Computed values

Calculations on the lithium copper titanium oxide LiCu3Ti2O6 [C2/m, monoclinic] with vdW-DF-cx yield a crystallographic density D_x of 4.89 g cm⁻³ and an energy relative to competing phases of -9 meV atom⁻¹. Calculations on Zr3SiO8 [I-42m, tetragonal] with r2SCAN yield a crystallographic density D_x of 5.53 g cm⁻³, an energy relative to competing phases of 47 meV atom⁻¹ and a cohesive energy per atom of 7.24 eV per atom. Calculations on Ca12Gd5AlTa6O36 [P-1, triclinic] with r2SCAN yield a crystallographic density D_x of 6.31 g cm⁻³, an energy relative to competing phases of 35 meV atom⁻¹ and a cohesive energy per atom of 6.69 eV per atom. Calculations on the strontium silver telluride Sr8Ag3Te10 [P-3m1, trigonal] with r2SCAN yield a crystallographic density D_x of 5.18 g cm⁻³, an energy relative to competing phases of 39 meV atom⁻¹, a cohesive energy per atom of 3.71 eV per atom and a total density of states (TDOS) at E_F of 0.30 per eV per atom. With r2SCAN, we obtain for Nb4C3Bi2 [P-3m1, trigonal] a crystallographic density D_x of 9.14 g cm⁻³, an energy relative to competing phases of 76 meV atom⁻¹, a cohesive energy per atom of 6.35 eV per atom and a total density of states (TDOS) at E_F of 0.38 per eV per atom. With r2SCAN, we obtain for the yttrium nickel rhodium antimonide Y3Ni2RhSb3 [P3m1, trigonal] a crystallographic density D_x of 7.20 g cm⁻³, an energy relative to competing phases of 24 meV atom⁻¹, a cohesive energy per atom of 4.87 eV per atom and a total density of states (TDOS) at E_F of 0.35 per eV per atom. With r2SCAN, we obtain for LiNi2SbTe2 [P63/mmc, hexagonal] a crystallographic density D_x of 6.92 g cm⁻³, an energy relative to competing phases of 75 meV atom⁻¹, a cohesive energy per atom of 3.41 eV per atom and a total density of states (TDOS) at E_F of 0.37 per eV per atom. With r²SCAN+rVV10, we obtain for ordered InSb0.25As0.25P0.5 [C2, monoclinic] a crystallographic density D_x of 5.29 g cm⁻³, an energy relative to competing phases of 17 meV atom⁻¹ and a cohesive energy per atom of 3.24 eV per atom. With r²SCAN+U, we obtain for La5Mo2O12 [C2] a crystallographic density D_x of 6.07 g cm⁻³ and an energy relative to competing phases of -3 meV atom⁻¹. Calculations on the ytterbium nickel arsenide YbNi2As2 [P4/nmm, tetragonal] with r2SCAN yield a crystallographic density D_x of 9.23 g cm⁻³, an energy relative to competing phases of -16 meV atom⁻¹, a cohesive energy per atom of 4.20 eV per atom and a total density of states (TDOS) at E_F of 0.74 per eV per atom. With r2SCAN, we obtain for the hafnium indium carbide Hf2In2C [P63/mmc, hexagonal] a crystallographic density D_x of 10.22 g cm⁻³, an energy relative to competing phases of 32 meV atom⁻¹, a cohesive energy per atom of 5.65 eV per atom and a total density of states (TDOS) at E_F of 0.32 per eV per atom. Calculations on Ir2CuP2Br [I4/mmm, tetragonal] with r2SCAN yield a crystallographic density D_x of 8.96 g cm⁻³, an energy relative to competing phases of 83 meV atom⁻¹, a cohesive energy per atom of 4.85 eV per atom and a total density of states (TDOS) at E_F of 0.37 per eV per atom. With r²SCAN+rVV10, we obtain for Cs2LiAlAs2 [Cmce] a crystallographic density D_x of 4.42 g cm⁻³, an energy relative to competing phases of 13 meV atom⁻¹ and a cohesive energy per atom of 2.96 eV per atom. Calculations on the manganese aluminum boride MnAlB [Cmcm, orthorhombic] with r2SCAN yield a crystallographic density D_x of 4.89 g cm⁻³, an energy relative to competing phases of 31 meV atom⁻¹, a cohesive energy per atom of 4.63 eV per atom and a total density of states (TDOS) at E_F of 0.26 per eV per atom. Calculations on Ba6CaNi2W3O18 [P-3m1] with r2SCAN yield a crystallographic density D_x of 7.36 g cm⁻³, an energy relative to competing phases of 6 meV atom⁻¹ and a cohesive energy per atom of 6.06 eV per atom. With r²SCAN+rVV10, we obtain for Li3Cd4SbTe8 [P-4, tetragonal] a crystallographic density D_x of 5.06 g cm⁻³, an energy relative to competing phases of 77 meV atom⁻¹ and a cohesive energy per atom of 2.60 eV per atom. With r2SCAN, we obtain for antiperovskite Sc3InN a crystallographic density D_x of 4.95 g cm⁻³, an energy relative to competing phases of -113 meV atom⁻¹, a cohesive energy per atom of 5.13 eV per atom and a total density of states (TDOS) at E_F of 0.47 per eV per atom. With r²SCAN+rVV10, we obtain for ZrCu2As2 [P-3m1] a crystallographic density D_x of 7.23 g cm⁻³, an energy relative to competing phases of 6 meV atom⁻¹, a cohesive energy per atom of 4.66 eV per atom and a total density of states (TDOS) at E_F of 0.13 per eV per atom. Calculations on Hf2TaO2N [Amm2, orthorhombic] with r2SCAN yield a crystallographic density D_x of 13.33 g cm⁻³, an energy relative to competing phases of 239 meV atom⁻¹, a cohesive energy per atom of 7.49 eV per atom and a total density of states (TDOS) at E_F of 0.05 per eV per atom. With r2SCAN, we obtain for KRh3O6 [Cmcm] a crystallographic density D_x of 4.88 g cm⁻³, an energy relative to competing phases of 54 meV atom⁻¹, a cohesive energy per atom of 4.51 eV per atom and a total density of states (TDOS) at E_F of 0.72 per eV per atom. With r²SCAN+rVV10, we obtain for the tantalum sulfide Ta14S29 [P1, triclinic] a crystallographic density D_x of 6.50 g cm⁻³, an energy relative to competing phases of 47 meV atom⁻¹, a cohesive energy per atom of 5.93 eV per atom and a total density of states (TDOS) at E_F of 0.33 per eV per atom. Calculations on Co2FeTl intermetallic [Cmcm, orthorhombic] with r2SCAN yield a crystallographic density D_x of 10.92 g cm⁻³, an energy relative to competing phases of 418 meV atom⁻¹, a cohesive energy per atom of 3.74 eV per atom and a total density of states (TDOS) at E_F of 0.58 per eV per atom. Calculations on Pt3CuSn6 intermetallic [P-3m1, trigonal] (no spin) with r2SCAN yield a crystallographic density D_x of 10.46 g cm⁻³, a cohesive energy per atom of 4.29 eV per atom and a total density of states (TDOS) at E_F of 0.389 per eV per atom. Calculations on Ru9Rh6PdAu8 [P-62m] with r2SCAN yield a crystallographic density D_x of 14.87 g cm⁻³, an energy relative to competing phases of 60 meV atom⁻¹, a cohesive energy per atom of 4.99 eV per atom and a total density of states (TDOS) at E_F of 0.87 per eV per atom.